Computed values

cubic HfN [Fm-3m, cubic], unsupported 1.69-nm-thick nanosheet with (111) faces, made, 13 atomic layers, Hf-terminated on both sides, T = 300 K, transport along [1-21] | RPBE on rescaled r2SCAN geometries (remark: not checked against measurements; functionals differ widely on its moments; another spin state competes) | ballistic conductance per width (Fermi level shifted by -0.2 eV) 15.5 G₀/nm | ballistic conductance per width (Fermi level shifted by -0.1 eV) 14.8 G₀/nm | ballistic conductance per width (Fermi level shifted by +0.1 eV) 14.7 G₀/nm | ballistic conductance per width (Fermi level shifted by +0.2 eV) 14.9 G₀/nm
trigonal Ta<sub>2</sub>N [P-3m1, trigonal], unsupported 2.94-nm-thick nanosheet with (0001) faces, made, 18-atomic-layer slab, both surfaces Ta-terminated, unrelaxed spacing of 1.26 Å to the subsurface N layer, T = 300 K, transport along [11-20] | PBEsol + non-self-consistent spin-orbit coupling on rescaled r2SCAN geometries (remark: not checked against measurements) | ballistic conductance per width 20.2 G₀/nm | ballistic conductance per cross-sectional area 0.535 ×10¹⁵ S/m² | ratio to the bulk's ballistic conductance per area 0.816 | ratio to the bulk's conductivity (at the same constant relaxation time) 0.607
cubic TaN [Fm-3m, cubic], unsupported 0.47-nm-thick nanosheet with (110) faces, made, at 300 K, for charge transport in the [1-10] direction in a slab of 3 atomic planes | RPBE on rescaled r2SCAN geometries (remark: not checked against measurements; functionals differ widely on its moments) | ballistic conductance per width 7.51 G₀/nm | ballistic conductance per cross-sectional area 1.24 ×10¹⁵ S/m² | ratio to the bulk's ballistic conductance per area 0.765 | ratio to the bulk's conductivity (at the same constant relaxation time) 0.514
hexagonal Re [P6<sub>3</sub>/mmc, hexagonal], unsupported 4.02-nm-thick nanosheet with (0001) faces, made, at 300 K, for charge transport in the [1-100] direction in a slab of 18 atomic planes | PBEsol on rescaled r2SCAN geometries (remark: not checked against measurements; a lower magnetic state may have been missed) | ballistic conductance per width 54.5 G₀/nm | ballistic conductance per cross-sectional area 1.06 ×10¹⁵ S/m² | ratio to the bulk's ballistic conductance per area 0.913 | ratio to the bulk's conductivity (at the same constant relaxation time) 0.883
tetragonal Al<sub>3</sub>Hf [I4/mmm, tetragonal], unsupported 2.96-nm-thick nanosheet with (101) faces, made, D0₂₂ structure, 33 atomic layers, Al-terminated on both faces with the cut 0.90 Å above the next Al layer, 300 K, current along [010] | PBEsol + non-self-consistent spin-orbit coupling on rescaled r2SCAN geometries (remark: not checked against measurements; partly reconstructed from the ideal cut) | ballistic conductance per width (Fermi level shifted by -0.2 eV) 18.2 G₀/nm | ballistic conductance per width (Fermi level shifted by -0.1 eV) 17.1 G₀/nm | ballistic conductance per width (Fermi level shifted by +0.1 eV) 14.7 G₀/nm | ballistic conductance per width (Fermi level shifted by +0.2 eV) 13.8 G₀/nm
tetragonal TaP [I4<sub>1</sub>md, tetragonal], unsupported 1.14-nm-thick nanosheet with (001) faces, made, 8 atomic planes, different top and bottom terminations (top: Ta), ordered array of 9 H adatoms per nm² on the upper surface, at 300 K, current flow in the poorer-conducting in-plane ⟨100⟩ direction | PBEsol + non-self-consistent spin-orbit coupling on rescaled r2SCAN geometries (remark: not checked against measurements) | ballistic conductance per width (Fermi level shifted by -0.2 eV) 5.11 G₀/nm | ballistic conductance per width (Fermi level shifted by -0.1 eV) 4.89 G₀/nm | ballistic conductance per width (Fermi level shifted by +0.1 eV) 3.62 G₀/nm | ballistic conductance per width (Fermi level shifted by +0.2 eV) 2.70 G₀/nm
hexagonal Ti [P6<sub>3</sub>/mmc, hexagonal], unsupported 5.1-nm-thick nanosheet with (0001) faces, made, at 300 K, for charge transport in the [1-100] direction in a slab of 22 atomic planes | RPBE on rescaled r2SCAN geometries (remark: not checked against measurements; functionals differ widely on its moments) | ballistic conductance per width 39.4 G₀/nm | ballistic conductance per cross-sectional area 0.593 ×10¹⁵ S/m² | ratio to the bulk's ballistic conductance per area 0.986 | ratio to the bulk's conductivity (at the same constant relaxation time) 0.887 | share of the ballistic conductance in the better-conducting spin channel 50 %
cubic TiN [Fm-3m, cubic], unsupported 5.08-nm-thick nanosheet with (100) faces, made, at 300 K, for charge transport in the [011] direction in a slab of 24 atomic planes | PBEsol on rescaled r2SCAN geometries (remark: not checked against measurements) | ballistic conductance per width (Fermi level shifted by -0.2 eV) 74.1 G₀/nm | ballistic conductance per width (Fermi level shifted by -0.1 eV) 77.3 G₀/nm | ballistic conductance per width (Fermi level shifted by +0.1 eV) 82.4 G₀/nm | ballistic conductance per width (Fermi level shifted by +0.2 eV) 85.9 G₀/nm
TiSi2 [Fddd], free-standing 3.09 nm thick (010) film, with a the shortest axis and c the longest, 45 atomic layers, both faces Si-terminated and cut 0.72 Å above the next Ti layer, 300 K, current along [100] | PBEsol on rescaled r2SCAN geometries (remark: not checked against measurements) | ballistic conductance per width 23.4 G₀/nm | ballistic conductance per cross-sectional area 0.591 ×10¹⁵ S/m² | ratio to the bulk's ballistic conductance per area 0.878 | ratio to the bulk's conductivity (at the same constant relaxation time) 0.683
cubic AuAl<sub>2</sub> [Fm-3m, cubic], unsupported 1.73-nm-thick nanosheet with (111) faces, made, 15-atomic-layer slab, both surfaces Al-terminated, unrelaxed spacing of 0.87 Å to the subsurface Au layer, T = 300 K, transport along [10-1] | PBEsol + non-self-consistent spin-orbit coupling on rescaled r2SCAN geometries (remark: not checked against measurements) | ballistic conductance per width (Fermi level shifted by -0.2 eV) 12.5 G₀/nm | ballistic conductance per width (Fermi level shifted by -0.1 eV) 13.0 G₀/nm | ballistic conductance per width (Fermi level shifted by +0.1 eV) 11.7 G₀/nm | ballistic conductance per width (Fermi level shifted by +0.2 eV) 11.6 G₀/nm
hexagonal Co [P6<sub>3</sub>/mmc, hexagonal], unsupported 0.79-nm-thick nanosheet with (0001) faces, made, 4 layers of atoms, upper face decorated with ordered nitrogen adatoms (9.6 nm⁻²), J ∥ [1-100], T = 300 K | RPBE on rescaled PBEsol geometries (remark: not checked against measurements; a lower magnetic state may have been missed) | ballistic conductance per width (Fermi level shifted by -0.2 eV) 10.3 G₀/nm | ballistic conductance per width (Fermi level shifted by -0.1 eV) 10.1 G₀/nm | ballistic conductance per width (Fermi level shifted by +0.1 eV) 10.5 G₀/nm | ballistic conductance per width (Fermi level shifted by +0.2 eV) 10.5 G₀/nm
tetragonal Ru<sub>2</sub>Al<sub>3</sub> [I4/mmm, tetragonal], unsupported 0.65-nm-thick nanosheet with (110) faces, made, at 300 K, for charge transport in the [1-1-1] direction in a slab of 3 atomic planes | PBEsol on rescaled r2SCAN geometries (remark: not checked against measurements) | ballistic conductance per width 4.75 G₀/nm | ballistic conductance per cross-sectional area 0.564 ×10¹⁵ S/m² | ratio to the bulk's ballistic conductance per area 1.70 | ratio to the bulk's conductivity (at the same constant relaxation time) 1.55
cubic Al<sub>3</sub>Sc [Pm-3m, cubic], unsupported 3.07-nm-thick nanosheet with (111) faces, made, 13 layers of atoms, upper face decorated with ordered oxygen adatoms (3.5 nm⁻²), J ∥ [10-1], T = 300 K | RPBE on rescaled r2SCAN geometries (remark: not checked against measurements) | ballistic conductance per width (Fermi level shifted by -0.2 eV) 15.4 G₀/nm | ballistic conductance per width (Fermi level shifted by -0.1 eV) 14.7 G₀/nm | ballistic conductance per width (Fermi level shifted by +0.1 eV) 13.6 G₀/nm | ballistic conductance per width (Fermi level shifted by +0.2 eV) 14.2 G₀/nm
tetragonal Al<sub>3</sub>Zr [I4/mmm, tetragonal], unsupported 0.42-nm-thick nanosheet with (110) faces, made, D0₂₃ structure, 3 atomic layers, Al-terminated on both faces, 300 K, current along [1-10] | PBEsol on rescaled r2SCAN geometries (remark: not checked against measurements; partly reconstructed from the ideal cut; very sensitive to the Fermi level) | ballistic conductance per width (Fermi level shifted by -0.2 eV) 4.06 G₀/nm | ballistic conductance per width (Fermi level shifted by -0.1 eV) 3.47 G₀/nm | ballistic conductance per width (Fermi level shifted by +0.1 eV) 2.63 G₀/nm | ballistic conductance per width (Fermi level shifted by +0.2 eV) 2.81 G₀/nm
orthorhombic IrSi [Pnma, orthorhombic], unsupported 3.14-nm-thick nanosheet with (001) faces, made, 40-atomic-layer slab, both surfaces Si-terminated, unrelaxed spacing of 0.89 Å to the subsurface Ir layer, T = 300 K, transport along [010] | PBEsol on rescaled r2SCAN geometries (remark: not checked against measurements) | ballistic conductance per width (Fermi level shifted by -0.2 eV) 22.4 G₀/nm | ballistic conductance per width (Fermi level shifted by -0.1 eV) 25.9 G₀/nm | ballistic conductance per width (Fermi level shifted by +0.1 eV) 26.2 G₀/nm | ballistic conductance per width (Fermi level shifted by +0.2 eV) 25.1 G₀/nm
tetragonal W<sub>2</sub>N [I4<sub>1</sub>/amd, tetragonal], unsupported 0.43-nm-thick nanosheet with (100) faces, made, at 300 K, for charge transport in the [001] direction in a slab of 2 atomic planes | PBEsol on rescaled r2SCAN geometries (remark: not checked against measurements) | ballistic conductance per width 5.60 G₀/nm | ballistic conductance per cross-sectional area 1.01 ×10¹⁵ S/m² | ratio to the bulk's ballistic conductance per area 1.36 | ratio to the bulk's conductivity (at the same constant relaxation time) 1.15
cubic OsAl [Pm-3m, cubic], unsupported 0.78-nm-thick nanosheet with (111) faces, made, 9 atomic layers, Al-terminated on both sides, T = 300 K, transport along [1-21] | r2SCAN meta-GGA (remark: not checked against measurements) | ballistic conductance per width 7.78 G₀/nm | ballistic conductance per cross-sectional area 0.774 ×10¹⁵ S/m² | ratio to the bulk's ballistic conductance per area 0.567 | ratio to the bulk's conductivity (at the same constant relaxation time) 0.266
cubic Ag [Fm-3m, cubic], unsupported 0.71-nm-thick nanosheet with (111) faces, made, 3 layers of atoms, upper face decorated with ordered hydrogen adatoms (6.9 nm⁻²), J ∥ [1-21], T = 300 K | r2SCAN meta-GGA (remark: not checked against measurements; the adsorbed layer is unstable against desorbing as molecules) | ballistic conductance per width 5.54 G₀/nm | ballistic conductance per cross-sectional area 0.604 ×10¹⁵ S/m² | ratio to the bulk's ballistic conductance per area 0.696 | ratio to the bulk's conductivity (at the same constant relaxation time) 0.501 | ratio to the clean film's ballistic conductance (along the same crystal direction) 0.663
OsSi [Pm-3m], free-standing 1.25 nm thick (110) film, 6 atomic layers, 300 K, current along [001] | PBEsol + non-self-consistent spin-orbit coupling on rescaled r2SCAN geometries (remark: not checked against measurements) | ballistic conductance per width 9.75 G₀/nm | ballistic conductance per cross-sectional area 0.606 ×10¹⁵ S/m² | ratio to the bulk's ballistic conductance per area 1.71 | ratio to the bulk's conductivity (at the same constant relaxation time) 1.06
orthorhombic RhSi [Pnma, orthorhombic], unsupported 0.93-nm-thick nanosheet with (010) faces, made, at 300 K, for charge transport in the [001] direction in a slab of 6 atomic planes | PBEsol + non-self-consistent spin-orbit coupling on rescaled r2SCAN geometries (remark: not checked against measurements) | ballistic conductance per width 1.99 G₀/nm | ballistic conductance per cross-sectional area 0.167 ×10¹⁵ S/m² | ratio to the bulk's ballistic conductance per area 0.708 | ratio to the bulk's conductivity (at the same constant relaxation time) 0.376
ZrN [Fm-3m], free-standing 3.04 nm thick (111) film, 23 atomic layers, both faces Zr-terminated, 300 K, current along [1-21] | RPBE on rescaled r2SCAN geometries (remark: not checked against measurements; functionals differ widely on its moments; another spin state competes) | ballistic conductance per width (Fermi level shifted by -0.2 eV) 21.2 G₀/nm | ballistic conductance per width (Fermi level shifted by -0.1 eV) 21.4 G₀/nm | ballistic conductance per width (Fermi level shifted by +0.1 eV) 24.3 G₀/nm | ballistic conductance per width (Fermi level shifted by +0.2 eV) 26.6 G₀/nm
cubic TaC [Fm-3m, cubic], unsupported 2.23-nm-thick nanosheet with (100) faces, made, at 300 K, for charge transport in the [001] direction in a slab of 10 atomic planes | r2SCAN meta-GGA (remark: not checked against measurements) | ballistic conductance per width (Fermi level shifted by -0.2 eV) 24.0 G₀/nm | ballistic conductance per width (Fermi level shifted by -0.1 eV) 24.9 G₀/nm | ballistic conductance per width (Fermi level shifted by +0.1 eV) 26.8 G₀/nm | ballistic conductance per width (Fermi level shifted by +0.2 eV) 30.7 G₀/nm
hexagonal WC [P-6m2, hexagonal], unsupported 0.71-nm-thick nanosheet with (0001) faces, made, 5-atomic-layer slab, W termination on both surfaces, ordered H overlayer adsorbed on the upper one at a coverage of 6.8 atoms/nm², 300 K, current ∥ [11-20] | r2SCAN meta-GGA (remark: not checked against measurements) | ballistic conductance per width 5.67 G₀/nm | ballistic conductance per cross-sectional area 0.618 ×10¹⁵ S/m² | ratio to the bulk's ballistic conductance per area 2.34 | ratio to the bulk's conductivity (at the same constant relaxation time) 1.74 | ratio to the clean film's ballistic conductance (along the same crystal direction) 1.20
orthorhombic HfSi<sub>2</sub> [Cmcm, orthorhombic], unsupported 0.73-nm-thick nanosheet with (001) faces, made, at 300 K, for charge transport in the [100] direction in a slab of 4 atomic planes | PBEsol on rescaled r2SCAN geometries (remark: not checked against measurements) | ballistic conductance per width (Fermi level shifted by -0.2 eV) 4.75 G₀/nm | ballistic conductance per width (Fermi level shifted by -0.1 eV) 3.99 G₀/nm | ballistic conductance per width (Fermi level shifted by +0.1 eV) 3.76 G₀/nm | ballistic conductance per width (Fermi level shifted by +0.2 eV) 3.83 G₀/nm